DFT results

According to rVV10, Zn substituting for Sb in stibioclaudetite (SbAsO3) in P21/c (1 in 8) has a calculated widest DOS gap near the Fermi level EF of 2.902 eV and a calculated gap between the highest occupied and lowest unoccupied levels of 0.202 eV.

At the rev-vdW-DF2 level, a 2D sheet of Mo3 S4 Se4 Ta1 in Pm, monoclinic (1 monolayer) (remark: doubtful) shows an electron work function of 5.48 eV.

At the DFT (r2SCAN) level, Fe4 Mn1 Si7 in I4/mmm, tetragonal (middle pair) shows a shortest Mn–Mn distance of 2.920 angstrom.

At the DFT-LDA level, an iodine substitutional on sulfur in germanium disulphide (GeS2) in P42/nmc, tetragonal (substituted fraction x = 1/16) (remark: doubtful: it includes the strain energy of another functional's geometry) shows a substitution energy E_sub of 1.08 eV.

At the DFT (r2SCAN) level, neutral vanadium on the silver site in Ag2 K1 O4 V1 in I-42m, tetragonal (supercell of 32 atoms) shows a mean radial shift ⟨Δr⟩ of the defect's first neighbours (negative if inward) of -0.410 angstrom and a maximum host-atom displacement of 0.426 angstrom.

According to r2SCAN+D3(BJ), a (001) slab of LiTiSi2O6 pyroxene (film thickness 9.9 Å) has a highest spin magnetic moment among all atomic sites of 0.000 Bohr magnetons.

According to DFT (PBEsol), a neutral Ag-on-Y antisite in Y2PtAg in P4/mmm (32-atom cell) has a DOS near EF (about ±0.4 eV) of 0.644 states/eV per atom.

According to DFT (r2SCAN), a neutral Cu-on-Sn antisite (site 2 of 5) in AuCu5Sn5Bi in P1 (24-atom cell) has a mean radial shift ⟨Δr⟩ of the defect's first neighbours (negative if inward) of -0.079 angstrom and a maximum host-atom displacement of 0.221 angstrom.

According to rev-vdW-DF2, a sheet of Hf5SSe9 in Cm (2 layers) has an IP of 5.73 eV.

At the r2SCAN+SOC level, a (11-20) slab of N1 Zn1 Zr2 in R-3m, rhombohedral (film thickness 4.9 Å) (remark: doubtful: it includes the strain energy of another functional's geometry) shows a surface energy per unit area of 1.87 J m-2.

According to DFT (r2SCAN), a (100) slab of Ca1 F6 Mn1 in C2/m, monoclinic (film thickness 11.7 Å) has a highest spin magnetic moment among all atomic sites of 2.565 Bohr magnetons.

According to hybrid DFT (HSE06), an aluminum substitutional on zinc (site 2 of 4) in Cd2 S1 Te5 Zn4 in P1, triclinic (substituted fraction x = 1/8) (remark: doubtful: it includes the strain energy of another functional's geometry) has a substitution energy E_sub of 1.41 eV.

At the r2SCAN+rVV10 level, a (100) slab of Cd2 S4 Se1 Zn3 in Imm2, orthorhombic (film thickness 7.9 Å) shows a calculated minimum direct band gap of 2.260 eV.

According to hybrid DFT (HSE06), neutral cadmium on the barium site in Ba2 Cd1 O6 Te1 in Fm-3m, cubic (30-atom supercell, referenced to the pure elements) (remark: doubtful: it includes the strain energy of another functional's geometry) has a formation energy E_f of 6.24 eV.

According to DFT (r2SCAN), the neutral indium vacancy in In1 Mg2 N1 in R-3m, rhombohedral (28-atom supercell, referenced to the pure elements) has a formation energy E_f of 0.55 eV.

At the DFT (PBEsol) level, a zinc substitutional on gallium in Ga1 Ni9 V2 in P4/mmm, tetragonal (substituted fraction x = 1/4) (remark: doubtful) shows a M_tot per cell of 0.000 Bohr magnetons.

At the B3LYP level, Cu2 S1 Se1 Sr2 Te4 Y2 in Amm2, orthorhombic (remark: doubtful: it includes the strain energy of another functional's geometry) shows a ΔH_mix relative to SrYCuSeTe2 (Cmcm) and SrYCuSTe2 (Cmcm) of 0.380 meV/atom.

According to BEEF-vdW, the neutral scandium self-interstitial in Ba1 Cu1 Sc1 Te3 in Cmcm, orthorhombic (supercell of 36 atoms) (remark: doubtful: the moment doesn't fit the electron count, so bands are partly filled on this k-mesh) has a M_tot per cell of 1.596 Bohr magnetons and a highest spin magnetic moment among all atomic sites of 0.502 Bohr magnetons.

According to DD-RSH-CAM, Ge1 Li2 S4 Zn1 in C2, monoclinic has a median optical transition energy of 8.329 eV.

According to HSE06+D3(BJ), bismuth selenide chloride (BiSeCl) in P21/m, monoclinic has a calculated energy gap of 1.62 eV.

According to AM05, Zn substituting for Mg (next to 1 Al, 4 Cu and 8 Mg) in Mg2CuAl in P4mm (1 in 16) (remark: doubtful: it includes the strain energy of another functional's geometry) has a substitution energy E_sub of 0.09 eV.

According to r2SCAN+D3(BJ), Zr substituting for Hf in ScHfTe4 in P2/m (1 in 4) has a cell length a of 6.638 angstrom, a unit-cell parameter b of 3.974 angstrom, a lattice constant c of 6.899 angstrom, a ⟨d⟩ from the doped site to its 6 NNs of 2.891 angstrom and a relative change in volume per atom of 0.067 %.

According to DFT (r2SCAN), As7 P1 Sc3 Y5 in R3m, rhombohedral has a bulk modulus K of 85 GPa.

According to DFT (PBEsol), Co1 Mn3 Si1 in P213, cubic has an elastic stiffness coefficient c44 of 128.7 GPa, a highest spin magnetic moment among all atomic sites of 1.096 Bohr magnetons, a Poisson's ratio (Hill) of 0.288, a polycrystalline longitudinal elastic wave velocity vl of 7.316 km s⁻¹, a S-wave velocity of the polycrystalline material of 3.991 km s⁻¹ and an elastic Debye temperature θD of 602.5 K.

At the PET-OMat-S (machine-learned potential) level, a (110) slab of Hf3 In1 Zn2 in P4/mmm, tetragonal (film thickness 8.5 Å) shows a surface energy per unit area of 1.45 J m-2.

At the HISS level, a sulfur substitutional on phosphorus in P2 Ru2 Sm1 in I4/mmm, tetragonal (25% S-doped) shows a M_tot per cell of 12.18 Bohr magnetons and a highest spin magnetic moment among all atomic sites of 5.887 Bohr magnetons.

At the PET-OMAD-S (machine-learned potential) level, a (100) slab of Ir1 S1 Sb1 in Pca21, orthorhombic (film thickness 6.0 Å) shows a surface energy per unit area of 1.16 J m-2.

At the DFT (PBEsol) level, a (001) slab of Ca2 Sr5 in C2/c, monoclinic (film thickness 10.6 Å) shows an avg. NN distance rNN of 3.977 angstrom, a film thickness (nucleus to nucleus) of 9.772 angstrom and a minimum interatomic distance of 3.916 angstrom.

At the r2SCAN+rVV10 level, a 2D sheet of Mg1 Mo1 O6 Te1 in P21212, orthorhombic (layer count 2) shows a cleaving energy of 0.53 J m-2.

At the rVV10 level, the neutral antimony vacancy (site 2 of 5) in Sb10 Se3 in R-3m, rhombohedral (52-site supercell, μ_Sb at the Sb-rich limit) shows a formation energy E_f of 1.51 eV.

At the hybrid DFT (HSE06) level, a silicon substitutional on arsenic (site 1 of 4) in As4 B1 Ga7 Sb4 in P1, triclinic (substituted fraction x = 1/8) (remark: doubtful: the cell isn't fully relaxed) shows a calculated widest DOS gap near the Fermi level EF of 0.280 eV and a calculated gap between the highest occupied and lowest unoccupied levels of 0.000 eV.

According to HSE06+D3(BJ), a sheet of InSbO3 in R-3 (3 layers) has an electron affinity χ of 1.91 eV.